Computed values

* CsCaGaTe3 (Cmcm): r2SCAN+rVV10 electrons per atom (filled shells, Cs 5p) 6.0, band centre from the valence band top (filled shells, Cs 5p) -8.58 eV, electrons per atom (filled shells, Ga 4s) 1.2, band centre from the valence band top (filled shells, Ga 4s) -6.80 eV, electrons per atom (filled shells, Ga 4p) 2.0, electrons per atom (filled shells, Te 5s) 1.8
* Bi2PdIrO8 (P2/m): r2SCAN electrons per atom (filled shells, Bi 6s) 1.5, band centre from the Fermi level (filled shells, Bi 6s) -8.88 eV, electrons per atom (filled shells, Bi 6p) 1.2, band centre from the Fermi level (filled shells, Bi 6p) -5.10 eV, electrons per atom (filled shells, Pd 4d) 8.0, band centre from the Fermi level (filled shells, Pd 4d) -3.77 eV
* C16H8S3 (Pmn2_1): r2SCAN+rVV10 electrons per atom (filled shells, C 2p) 3.1, electrons per atom (filled shells, H 1s) 0.7, band centre from the valence band top (filled shells, H 1s) -6.90 eV, electrons per atom (filled shells, S 3p) 4.0, band centre from the valence band top (filled shells, S 3p) -4.14 eV
* La5P4S (I4/mmm): r2SCAN+rVV10 electrons per atom (filled shells, La 5d) 1.9, electrons per atom (filled shells, La 4f) 0.2, band centre from the Fermi level (filled shells, La 4f) -2.08 eV, electrons per atom (filled shells, P 3p) 3.9, band centre from the Fermi level (filled shells, P 3p) -2.22 eV, electrons per atom (filled shells, S 3p) 4.6
* double perovskite Ba2CaMoO6: r2SCAN electrons per atom (filled shells, Ba 5p) 5.9, band centre from the valence band top (filled shells, Ba 5p) -10.82 eV, electrons per atom (filled shells, Mo 4d) 3.3, band centre from the valence band top (filled shells, Mo 4d) -3.90 eV, electrons per atom (filled shells, O 2p) 5.1, band centre from the valence band top (filled shells, O 2p) -1.76 eV
* Y2Ni3AlGe4 (P-4m2): r2SCAN electrons per atom (filled shells, Ge 4s) 1.3, band centre from the Fermi level (filled shells, Ge 4s) -9.40 eV, electrons per atom (filled shells, Ge 4p) 3.1, band centre from the Fermi level (filled shells, Ge 4p) -3.78 eV
* Fe4CoGa (P4/mmm): r2SCAN electrons per atom (filled shells, Fe 3d) 6.8, band centre from the Fermi level (filled shells, Fe 3d) -2.76 eV, electrons per atom (filled shells, Co 3d) 7.7, band centre from the Fermi level (filled shells, Co 3d) -2.76 eV, electrons per atom (filled shells, Ga 4s) 1.2, band centre from the Fermi level (filled shells, Ga 4s) -7.73 eV
* Sc10Sn4N3 (I4/mmm): r2SCAN electrons per atom (filled shells, N 2p) 4.2, band centre from the Fermi level (filled shells, N 2p) -4.74 eV
* SrMg3GeN4 (Cm): r2SCAN electrons per atom (filled shells, Ge 4s) 1.0, band centre from the valence band top (filled shells, Ge 4s) -10.29 eV, electrons per atom (filled shells, Ge 4p) 1.3, band centre from the valence band top (filled shells, Ge 4p) -4.13 eV, electrons per atom (filled shells, N 2p) 4.8, band centre from the valence band top (filled shells, N 2p) -2.06 eV
* palladium diarsenide (Pnnm): r2SCAN electrons per atom (filled shells, Pd 4d) 9.0, band centre from the Fermi level (filled shells, Pd 4d) -4.23 eV, electrons per atom (filled shells, As 4s) 1.7, band centre from the Fermi level (filled shells, As 4s) -11.18 eV, electrons per atom (filled shells, As 4p) 3.4, band centre from the Fermi level (filled shells, As 4p) -3.57 eV
* ScPd2Ge (Cmcm): r2SCAN electrons per atom (filled shells, Ge 4p) 3.0, band centre from the Fermi level (filled shells, Ge 4p) -3.84 eV
* NiTa4Te4 (Pbam): r2SCAN+rVV10 electrons per atom (filled shells, Ni 3d) 8.6, band centre from the Fermi level (filled shells, Ni 3d) -3.26 eV, electrons per atom (filled shells, Ta 5d) 4.1, band centre from the Fermi level (filled shells, Ta 5d) -2.64 eV, electrons per atom (filled shells, Te 5s) 1.8, band centre from the Fermi level (filled shells, Te 5s) -11.47 eV
* Sc13Os3Br16 (Pnnm): r2SCAN+rVV10 electrons per atom (filled shells, Sc 3d) 1.8, band centre from the Fermi level (filled shells, Sc 3d) -2.54 eV, electrons per atom (filled shells, Os 5d) 7.0, band centre from the Fermi level (filled shells, Os 5d) -2.43 eV, electrons per atom (filled shells, Br 4p) 5.4, band centre from the Fermi level (filled shells, Br 4p) -4.92 eV
* Ca2PtN2 (I4/mmm): r2SCAN electrons per atom (filled shells, Pt 5d) 8.4, band centre from the valence band top (filled shells, Pt 5d) -3.70 eV, electrons per atom (filled shells, N 2p) 4.5, band centre from the valence band top (filled shells, N 2p) -2.96 eV
* HfZrTiNi3PdAs4 (Pm): r2SCAN electrons per atom (filled shells, As 4p) 3.8, band centre from the Fermi level (filled shells, As 4p) -4.39 eV
* CeRh2O5 (Pnma): r2SCAN electrons per atom (filled shells, O 2p) 4.8, band centre from the valence band top (filled shells, O 2p) -4.37 eV
* La3PdSn3Ge2 (P-62m): r2SCAN electrons per atom (filled shells, La 5d) 2.1, band centre from the Fermi level (filled shells, La 5d) -2.49 eV, electrons per atom (filled shells, La 4f) 0.2, band centre from the Fermi level (filled shells, La 4f) -1.76 eV, electrons per atom (filled shells, Pd 4d) 9.3, band centre from the Fermi level (filled shells, Pd 4d) -3.49 eV
* CsSrCl3 (P4/mbm): r2SCAN+rVV10 electrons per atom (filled shells, Cs 5p) 6.0, band centre from the valence band top (filled shells, Cs 5p) -5.77 eV, electrons per atom (filled shells, Cl 3p) 5.8, band centre from the valence band top (filled shells, Cl 3p) -0.68 eV
* Sc3NbPt12 (P4/mmm): r2SCAN electrons per atom (filled shells, Sc 3d) 1.8, band centre from the Fermi level (filled shells, Sc 3d) -3.20 eV, electrons per atom (filled shells, Nb 4d) 4.0, band centre from the Fermi level (filled shells, Nb 4d) -4.00 eV, electrons per atom (filled shells, Pt 5d) 8.9, band centre from the Fermi level (filled shells, Pt 5d) -3.56 eV
* Co4(C2O4)(PO4)2·2H2O (P2_1/c): r2SCAN+U+rVV10 electrons per atom (filled shells, P 3p) 1.0, band centre from the valence band top (filled shells, P 3p) -5.92 eV, electrons per atom (filled shells, O 2p) 5.0, band centre from the valence band top (filled shells, O 2p) -4.08 eV
* C11H12ClNO3 (P-1): r2SCAN+rVV10 electrons per atom (filled shells, C 2p) 2.8, band centre from the valence band top (filled shells, C 2p) -4.50 eV, electrons per atom (filled shells, H 1s) 0.7, band centre from the valence band top (filled shells, H 1s) -4.99 eV, electrons per atom (filled shells, O 2p) 4.4, band centre from the valence band top (filled shells, O 2p) -3.29 eV
* Na2LiY3Se6 (C2/m): r2SCAN+rVV10 electrons per atom (filled shells, Y 4d) 1.8, electrons per atom (filled shells, Se 4p) 4.9, band centre from the valence band top (filled shells, Se 4p) -1.70 eV
* CsTlV2O6 (C2/c): r2SCAN electrons per atom (filled shells, V 3d) 3.0, band centre from the valence band top (filled shells, V 3d) -3.17 eV, electrons per atom (filled shells, O 2p) 4.8, band centre from the valence band top (filled shells, O 2p) -2.23 eV
* ErCo12B6 (R-3m): r2SCAN electrons per atom (filled shells, Er 5d) 2.0, band centre from the Fermi level (filled shells, Er 5d) -3.06 eV, electrons per atom (filled shells, Co 3d) 7.8, band centre from the Fermi level (filled shells, Co 3d) -2.34 eV, electrons per atom (filled shells, B 2p) 2.7, band centre from the Fermi level (filled shells, B 2p) -4.46 eV
* Y3IrAl3Sn2 (P-62m): r2SCAN electrons per atom (filled shells, Sn 5s) 1.2, band centre from the Fermi level (filled shells, Sn 5s) -8.22 eV, electrons per atom (filled shells, Sn 5p) 3.0, band centre from the Fermi level (filled shells, Sn 5p) -2.91 eV
* BaU2B2O10 (C2/m): r2SCAN electrons per atom (filled shells, B 2p) 1.0, band centre from the valence band top (filled shells, B 2p) -4.36 eV, electrons per atom (filled shells, O 2p) 4.6, band centre from the valence band top (filled shells, O 2p) -2.38 eV
* NbW6Mo5 (Immm): r2SCAN electrons per atom (filled shells, Nb 4d) 4.3, band centre from the Fermi level (filled shells, Nb 4d) -2.74 eV, electrons per atom (filled shells, W 5d) 4.8, band centre from the Fermi level (filled shells, W 5d) -2.94 eV, electrons per atom (filled shells, Mo 4d) 5.2, band centre from the Fermi level (filled shells, Mo 4d) -2.99 eV
* SbClF8 (P-1): r2SCAN+rVV10 electrons per atom (filled shells, F 2p) 5.5, band centre from the valence band top (filled shells, F 2p) -2.30 eV
* CoNiIr2 (I-4m2): r2SCAN electrons per atom (filled shells, Co 3d) 7.7, band centre from the Fermi level (filled shells, Co 3d) -2.67 eV, electrons per atom (filled shells, Ni 3d) 8.8, band centre from the Fermi level (filled shells, Ni 3d) -2.17 eV, electrons per atom (filled shells, Ir 5d) 7.9, band centre from the Fermi level (filled shells, Ir 5d) -3.89 eV
* Yb2SnGe2 (P4/mbm): r2SCAN electrons per atom (filled shells, Sn 5p) 2.4, band centre from the Fermi level (filled shells, Sn 5p) -2.99 eV, electrons per atom (filled shells, Ge 4s) 1.3, band centre from the Fermi level (filled shells, Ge 4s) -8.58 eV, electrons per atom (filled shells, Ge 4p) 2.8, band centre from the Fermi level (filled shells, Ge 4p) -2.78 eV
* Ni3MnSe6 (R3): r2SCAN electrons per atom (filled shells, Ni 3d) 8.6, band centre from the Fermi level (filled shells, Ni 3d) -2.50 eV, electrons per atom (filled shells, Mn 3d) 5.4, band centre from the Fermi level (filled shells, Mn 3d) -3.39 eV, electrons per atom (filled shells, Se 4p) 4.5, band centre from the Fermi level (filled shells, Se 4p) -3.63 eV
* NpZr2F11 (Ibam): r2SCAN+U electrons per atom (filled shells, Np 6d) 0.9, band centre from the valence band top (filled shells, Np 6d) -6.67 eV, electrons per atom (filled shells, Np 5f) 4.1, band centre from the valence band top (filled shells, Np 5f) -0.14 eV, electrons per atom (filled shells, Zr 4d) 1.4, band centre from the valence band top (filled shells, Zr 4d) -7.26 eV